r2SCAN predicts that an O atom (bonded to 1 In, 1 Ga and 2 Zn; 3.06 Å from the defect) at interstitial H (charge +1; as a hydroxyl; nearest metals Ga at 2.5 Å, Zn at 2.7 Å, Zn at 2.7 Å, In at 2.8 Å and Zn at 2.8 Å) in a-InGaZnO4 cooled at a rate of 3 × 10¹² K/s (remark: not checked against measurements; a learned potential made the glass; without the cell's charged background, about 0.2 eV higher per unit of positive charge; with the core hole its sign may differ) has an initial-state O 1s binding-energy shift (relative to its element's mean in the defect-free film) of 0.67 eV and an initial-state O 1s binding-energy shift (relative to the same atom without the defect) of 0.28 eV.